AM05 run on PtOsO4 (space group Cmmm), (010) surface plane, 12.9 Å thick (remark: doubtful: it includes the strain energy of another functional's geometry) finished: surface energy = 1.0 J m-2
SevenNet-0 (machine-learned potential) run on cubic BaF2 (space group Fm-3m), (111) surface plane, 10.9 Å thick finished: surface energy = 0.3 J m-2; vs observed: surface energy = 0.28 J/m² (single crystal, (111) face, low temperature, cleavage)
MACE-MPA-0 (machine-learned potential) run on AlAuNi2Sb2 (space group R3m), (11-20) surface plane, 4.2 Å thick finished: surface energy = 0.8 J m-2
MACE-MPA-0 (machine-learned potential) run on TaNbC2 (space group P-6m2), (11-20) surface, 6.1 Å film finished: surface energy = 2.2 J m-2
MACE-MPA-0+D3(BJ) (machine-learned potential) run on orthorhombic tridymite (SiO2) (space group C222_1), (110) surface plane, 13.2 Å thick finished: surface energy = 1.8 J m-2; vs observed: SiO2 (phase not stated): mean surface energy = 0.2577 J/m² (powder, filler surface in air, sum of dispersion and polar components, gravimetric wetting measurement)
DFT-LDA run on ordered PbS0.5Se0.5 (space group P4/nmm), (100) surface plane, 8.6 Å thick (remark: doubtful: it includes the strain energy of another functional's geometry) finished: surface energy = 0.4 J m-2
GGA-PBEsol run on Al3P2As (space group P3m1), (11-20) surface plane, 7.8 Å thick finished: surface energy = 0.9 J m-2
PET-OMat-S (machine-learned potential) run on SrCu4As2 (space group R-3m), (10-10) surface, 3.6 Å film finished: surface energy = 1.0 J m-2